| Compound | Method | Remark | n-type SBH [eV] | p-type SBH [eV] |
|---|---|---|---|---|
| FeAl3Si2(001) (Pbcn)/SrTiO3(100) (Pm-3m) Schottky contact | r²SCAN+rVV10 with HSE06 band edges | this method failed a lab check: a barrier's change between two metals on one substrate | 0.160 | 3.18 |
| P63/mmc Ru(0001) on Fm-3m SrF2(111) | r²SCAN+rVV10 with HSE06 band edges | this method failed a lab check: a barrier's change between two metals on one substrate | 3.36 | 5.71 |
| Ti2O(01-11) (P-3m1)/BAs(110) (F-43m) Schottky contact | r²SCAN+rVV10 with HSE06 band edges | this method failed a lab check: a barrier's change between two metals on one substrate | 1.21 | 0.543 |
| Ru(10-11) (P63/mmc)/MnF2(100) (P42/mnm) Schottky contact | r²SCAN+rVV10 with HSE06 band edges | this method failed a lab check: a barrier's change between two metals on one substrate | 3.03 | 1.79 |